We ran CHGNet 0.3.0 (machine-learned potential) on B3N5Sb2 (R3m) and found that its average volume per atom is 10.1 Å^3/atom.
We ran PET-OMAD-S (machine-learned potential) on GaN4Sc3 (P63mc) and found that its average volume per atom is 12.6 Å^3/atom.
We ran MACE-MPA-0 (machine-learned potential) on PdPt3Si4 (Amm2) and found that its average volume per atom is 14.4 Å^3/atom.
When Al2CdSe2Te2 (C2) (+3% (001) biaxial strain) is calculated with DFT (PBEsol), the distance from Al to its farthest first-shell neighbor is 2.645 Å and the strain along the (001) plane normal is -1.826 %.
When TiAlB4 (Pmmm) (on the lattice of ZrAlB4) is calculated with DFT (PBE), the DOS within ~0.2 eV of E_F is 0.188 states/eV per atom.
We ran r2SCAN+rVV10 on GeS4Sb2 (R-3m) (remark: doubtful: it includes the strain energy of another functional's geometry) and found that its enthalpy of formation is -0.12 eV/atom.
We ran HSE06@PBE on CaCdMg2S4 (Cm) and found that its theoretical VBM–CBM gap is 3.54 eV.
When GeHfO8Si2 (Pm) (+1.5% (010) biaxial strain) is calculated with PET-OMAD-S (machine-learned potential), the average volume per atom is 9.5 Å^3/atom.